Calculations on AuPd3YB (space group P6/mmm, No. 191) with r²SCAN yield a lattice parameter a of 5.456 Å and a c-axis lattice parameter of 7.592 Å. Calculations on a neutral Pd vacancy in RuRh5Pd2 (space group I4/mmm) (32-atom cell, from the pure elements) with LDA (remark: doubtful: it includes the strain energy of another functional's geometry) yield a defect formation enthalpy ΔHf of 2.29 eV. Calculations on the neutral Ga vacancy (site 1 of 3) in AlGa5N6 (space group C222, No. 21) (24-atom cell, from the pure elements) with LDA (remark: doubtful: it includes the strain energy of another functional's geometry) yield a defect formation enthalpy ΔHf of 7.03 eV. With optB88-vdW, we obtain for a (0 1 0)-oriented surface of Rh3GeBi2 (space group Cmc21, No. 36) (10.1 Å film) (remark: doubtful: it includes the strain energy of another functional's geometry) an E_surf of 0.99 J/m2. Calculations on a (1 0 0)-oriented surface of Ru2YbGe2 (space group I4/mmm, No. 139) (4.2 Å film) with r2SCAN+SOC yield a workfunction of 4.39 eV. With SevenNet-0 (machine-learned potential), we obtain for neutral antisite Sb on the Al sublattice (next to 4 P) in Al2In3P3Sb2 (space group Cm, No. 8) (30-atom cell, from the pure elements) a defect formation enthalpy ΔHf of 1.08 eV. Calculations on a (1 0 0)-oriented surface of AuNbHf (space group P4/nmm, No. 129) (3.4 Å film) with PBEsol+DMFT yield a largest long-lived d-shell local moment in the paramagnetic state of 0.108 μB, a largest instantaneous d-shell magnetic moment of 1.764 μB and a quasiparticle mass renormalization of 1.047. With LDA (VWN), we obtain for AuRhIrLa2 (space group Pm, No. 6) an electronic density of states near the Fermi level (within about 0.4 eV) of 0.639 states/eV per atom. With HSE, we obtain for neutral antisite Te on the Ag sublattice (site 2 of 5) in Ag7Te3Se (space group Cm, No. 8) (33-atom cell) an electronic density of states near the Fermi level (within about 0.4 eV) of 0.295 states/eV per atom. Calculations on a Pb-on-Nb substitution in NbTa2N3 (space group P-6, No. 174) (1 in 6) with PET-OMat-S (machine-learned potential) yield a substitution energy E_sub of 6.62 eV. With r2SCAN+rVV10, we obtain for a (1 0 0)-oriented surface of ZnNiRhHf (space group I-4m2, No. 119) (4.0 Å film) an E_surf of 2.27 J/m2. Calculations on neutral antisite S on the Te sublattice in Hf3S3Se2Te (space group P3m1, No. 156) (36-atom cell) with r2SCAN+D3(BJ) yield an average outward displacement of the defect's nearest neighbors of -0.058 Å and a largest displacement magnitude among host-lattice atoms of 0.058 Å. Calculations on a Si-on-Cu substitution in distrontium cuprate (space group Immm, No. 71) (1 in 5) with r²SCAN yield an electronic density of states near the Fermi level (within about 0.4 eV) of 0.138 states/eV per atom. With HSE, we obtain for Li4Al3GaSe8 (space group I-4m2) a cell volume per atom of 22.9 Å^3/atom. With SOGGA11, we obtain for Pd3In (space group Pm-3m) an electronic density of states near the Fermi level (within about 0.4 eV) of 0.743 states/eV per atom. Calculations on a Si-on-Ga substitution (next to 8 Ga and 4 Hf) in Ga5HfMg2 (space group C2/m, No. 12) (1 in 20) with GGA-PBEsol (remark: doubtful) yield a substitution energy E_sub of 0.17 eV. With r²SCAN, we obtain for a (1 0 0)-oriented surface of WTa10 (space group C2/m, No. 12) (5.8 Å film) a mean nearest-neighbor separation of 2.685 Å, a slab thickness d between the centres of the outermost atoms of 5.024 Å and a shortest interatomic distance of 2.605 Å. Calculations on Si substituting for Ga in Cu2MnGaSe4 (space group I-42m) (1 in 4) with r²SCAN yield an electronic density of states near the Fermi level (within about 0.4 eV) of 0.338 states/eV per atom, a spin polarization P close to the Fermi level of 62.12 %, a net μ_spin per cell of 17 μB and a max. atomic spin moment ms of 4.198 μB. With optPBE-vdW, we obtain for a neutral Ag vacancy in Pd2AgCuIn (space group R3m) (35-atom cell) an electronic density of states near the Fermi level (within about 0.4 eV) of 0.543 states/eV per atom. Calculations on the (010) surface of Lu2Pt (space group Pnma) (4.6 Å film) with HSE (remark: doubtful: it includes the strain energy of another functional's geometry) yield an E_surf of 0.82 J/m2. With HSE, we obtain for neutral antisite Au on the Cd sublattice in CdAuCs2O (space group P-1, No. 2) (30-atom cell, from the pure elements) (remark: doubtful: it includes the strain energy of another functional's geometry) a defect formation enthalpy ΔHf of 0.58 eV. Calculations on a (0 1 0)-oriented surface of Sr2ZnPBi (space group P21/m, No. 11) (6.7 Å film) with PBEsol+D3(BJ) yield a conduction band minimum below the vacuum level of 3.19 eV. Calculations on a (10-10)-oriented surface of AlAg2Y3 (space group P-3m1, No. 164) (4.4 Å film) with GGA-PBEsol yield a workfunction of 3.09 eV. Calculations on a Cu-on-Mg substitution in RhY2Mg (space group P4/mmm, No. 123) (1 in 8) with HSE yield a substitution energy E_sub of 0.20 eV. Calculations on CuGd2RbS4 (space group Cmcm, No. 63) with HLE17 yield a max. atomic spin moment ms of 6.557 μB. Calculations on the (100) surface of Hf2Al (space group I4/mcm) (13.5 Å film) with BLYP yield a workfunction of 2.58 eV. Calculations on a (11-20)-oriented surface of HgCdBeS3 (space group P3m1, No. 156) (3.9 Å film) with GGA-PBEsol yield a valence band maximum below the vacuum level of 6.13 eV. Calculations on Cu3NiCo (space group Cm, No. 8) with EAM (force field) yield a cell volume per atom of 11.5 Å^3/atom. Calculations on a neutral H interstitial in Pb2AsI (space group R3m) (28-atom cell) with AM05 yield an electronic density of states near the Fermi level (within about 0.4 eV) of 0.173 states/eV per atom. With HSE, we obtain for a (1 0 0)-oriented surface of sodium iodate (space group Pnma, No. 62) (9.6 Å film) an E_surf of 0.28 J/m2. With HSE, we obtain for the (11-20) surface of BaZnGa (space group P63/mmc) (4.4 Å film) (remark: doubtful: it includes the strain energy of another functional's geometry) an E_surf of 0.64 J/m2. Calculations on a (1 0 0)-oriented surface of NiVBaP2 (space group I-4m2, No. 119) (3.9 Å film) with MACE-MPA-0 (machine-learned potential) yield an E_surf of 1.03 J/m2.